{"compound": "α-cristobalite SiO2(101) with 2.4 OSiMe3 and 2.4 OH per nm²", "system": "F atom (bonded to C of the surface; accepting an H bond from O) of reacted F2 (split into F (on Si) and CH3F (with CH3 from the slab, with no bond to the surface)), coverage 0.61 per nm²", "method": "HSE06 ΔSCF on r2SCAN+rVV10 geometries", "remark": "its lab check passed, but had no case like this; one of several forms of this termination; other products may be lower", "F 1s XPS binding energy referred to the vacuum level of the surface before adsorption and calibrated to a single measured peak [eV]": 691.61}
{"compound": "InGaZnO4 with an amorphous structure", "system": "In atom (neighbours O at 2.11, 2.12, 2.20 and 2.24 Å; H at 1.78 Å; nearest metal Zn at 3.01 Å; 1.78 Å from the defect) at an O vacancy holding one H (charge -1; as H on metal; the missing O was bonded to 2 In and 1 Zn; nearest metals In at 2.0 Å, In at 2.1 Å, Zn at 2.4 Å, Ga at 2.8 Å and Ga at 2.9 Å)", "method": "r2SCAN ΔSCF", "remark": "not checked against measurements; a learned potential made the glass; metals trap two of the electrons, and in HSE06 such forms are almost never as stable as charge +1; without the cell's charged background, about 0.2 eV higher per unit of positive charge", "E_B(In 3d) − ⟨E_B(In 3d, defect-free film)⟩ [eV]": 0.16}